DFT results

* gas-phase dissociative ionization e⁻ + TiCl3(SMe) → TiCl3⁺ + SMe + 2 e⁻: r²SCAN-D4//ωB97X-D3(BJ) (remark: not checked against measurements) reaction threshold energy from thermochemistry at 0 K 11.57 eV
* gas-phase ion-pair formation e⁻ + BH2(OiPr) → BH2⁻ + OiPr⁺ (rearranged) + e⁻: CCSD(T)//ωB97X-D3(BJ) (remark: not checked against measurements; a ground state's spin is unsure) reaction threshold energy from thermochemistry at 0 K 11.51 eV
* dissociative electron capture by gaseous C2H2 to give C2H⁻ and atomic hydrogen, parent molecule: acetylene: PBE0-D3(BJ)//ωB97X-D3(BJ) (remark: not checked against measurements) reaction threshold energy from thermochemistry at 0 K 2.70 eV
* gas-phase ion-pair formation e⁻ + MoCl2(PMe3)2 → MoCl2(PMe3)⁻ + PMe3⁺ + e⁻: B2GP-PLYP-D3(BJ)//ωB97X-D3(BJ) (remark: not checked against measurements; a ground state's spin is unsure) reaction threshold energy from thermochemistry at 0 K 8.50 eV
* gas-phase dissociative ionization e⁻ + MoOCl(OtBu) → MoO(OtBu)⁺ + Cl + 2 e⁻: ωB97M-V//ωB97X-D3(BJ) (remark: not checked against measurements) reaction threshold energy from thermochemistry at 0 K 11.77 eV
* gas-phase ion-pair formation e⁻ + TeCl(NHMe) → Te(NHMe)⁺ + Cl⁻ + e⁻: CCSD(T)//ωB97X-D3(BJ) (remark: not checked against measurements; a ground state's spin is unsure) reaction threshold energy from thermochemistry at 0 K 6.90 eV
* gas-phase dissociative ionization e⁻ + IrCp(CO)(NMe3) → IrCp(NMe3)⁺ (rearranged) + CO + 2 e⁻: PBE0-D3(BJ)//ωB97X-D3(BJ) (remark: not checked against measurements) reaction threshold energy from thermochemistry at 0 K 8.23 eV
* the gas-phase dissociative electron attachment e⁻ + InCl2(OSiMe3) → InCl(OSiMe3) + Cl⁻: r²SCAN-D4//ωB97X-D3(BJ) (remark: not checked against measurements) reaction threshold energy from thermochemistry at 0 K 0.12 eV
* the gas-phase dissociative ionization e⁻ + Ru(CO)(CNMe) → Ru(CNMe) + CO⁺ + 2 e⁻, CNMe: methyl isocyanide: B2GP-PLYP-D3(BJ)//ωB97X-D3(BJ) (remark: not checked against measurements; a ground state's spin is unsure) reaction threshold energy from thermochemistry at 0 K 16.37 eV
* gas-phase dissociative attachment (e + Ga(CF3)3 → CF3 + Ga(CF3)2⁻): r²SCAN-D4//ωB97X-D3(BJ) (remark: not checked against measurements) reaction threshold energy from thermochemistry at 0 K 0.05 eV
* gas-phase dissociative ionization e⁻ + Y(EtCp)3 → Y(EtCp)2⁺ (rearranged) + EtCp + 2 e⁻: ωB97M-V//ωB97X-D3(BJ) (remark: not checked against measurements) reaction threshold energy from thermochemistry at 0 K 8.34 eV
* gas-phase dissociative ionization e⁻ + Zr(NMe2)3 → Zr(NMe2)2 + NMe2⁺ + 2 e⁻: PBE0-D3(BJ)//ωB97X-D3(BJ) (remark: not checked against measurements; a ground state's spin is unsure; the ion is taken intact, though it has a lower isomer) reaction threshold energy from thermochemistry at 0 K 12.48 eV
* the gas-phase dissociative electron attachment e⁻ + Ta(NtBu)(NEtMe) → Ta(NEtMe) + NtBu⁻: ωB97M-V//ωB97X-D3(BJ) (remark: not checked against measurements) reaction threshold energy from thermochemistry at 0 K 5.52 eV
* gas-phase negative-ion formation process RhO + e⁻ → O + Rh⁻: r²SCAN-D4//ωB97X-D3(BJ) (remark: not checked against measurements; an atom's spin-orbit lowering may be too small) reaction threshold energy from thermochemistry at 0 K 3.40 eV
* gas-phase dissociative electron attachment e⁻ + SnMe3I → SnMe3⁻ + I: B2GP-PLYP-D3(BJ)//ωB97X-D3(BJ) (remark: not checked against measurements) reaction threshold energy from thermochemistry at 0 K 1.55 eV
* the gas-phase dissociative ionization e⁻ + Zr(GeH3)Cl3 → Zr(GeH3)Cl2 + Cl⁺ + 2 e⁻: ωB97M-V//ωB97X-D3(BJ) (remark: not checked against measurements) reaction threshold energy from thermochemistry at 0 K 18.06 eV
* gas-phase dissociative electron attachment e⁻ + Ta(NtBu)Br → Ta(NtBu)⁻ + Br: B2GP-PLYP-D3(BJ)//ωB97X-D3(BJ) (remark: not checked against measurements; a ground state's spin is unsure; spin-contaminated) reaction threshold energy from thermochemistry at 0 K 3.69 eV
* gas-phase dissociative ionization e⁻ + AlMeI → AlI⁺ + CH3 + 2 e⁻: B2GP-PLYP-D3(BJ)//ωB97X-D3(BJ) (remark: not checked against measurements) reaction threshold energy from thermochemistry at 0 K 10.11 eV
* gas-phase dissociative ionization e⁻ + GaH3(thf) → GaH2(thf) + H⁺ + 2 e⁻, thf: tetrahydrofuran: B2GP-PLYP-D3(BJ)//ωB97X-D3(BJ) (remark: not checked against measurements) reaction threshold energy from thermochemistry at 0 K 17.06 eV
* the gas-phase dissociative ionization e⁻ + GeH3(OMe) → GeH2(OMe) + H⁺ + 2 e⁻: ωB97M-V//ωB97X-D3(BJ) (remark: not checked against measurements) reaction threshold energy from thermochemistry at 0 K 16.93 eV
* gas-phase ion-pair formation e⁻ + tBuI → tBu⁺ + I⁻ + e⁻, parent molecule: tert-butyl iodide: ωB97M-V//ωB97X-D3(BJ) (remark: not checked against measurements) reaction threshold energy from thermochemistry at 0 K 5.90 eV
* the gas-phase dissociative electron attachment e⁻ + GaFBr → GaBr + F⁻: CCSD(T)//ωB97X-D3(BJ) (remark: not checked against measurements) reaction threshold energy from thermochemistry at 0 K -0.21 eV
* the gas-phase dissociative electron attachment e⁻ + RhMeF → RhF⁻ + CH3: CCSD(T)//ωB97X-D3(BJ) (remark: not checked against measurements; a ground state's spin is unsure) reaction threshold energy from thermochemistry at 0 K 0.91 eV
* gas-phase ion-pair formation e⁻ + CF3COF → CF3⁺ + FCO⁻ (much stretched) + e⁻, parent molecule: trifluoroacetyl fluoride: r²SCAN-D4//ωB97X-D3(BJ) (remark: not checked against measurements) reaction threshold energy from thermochemistry at 0 K 10.58 eV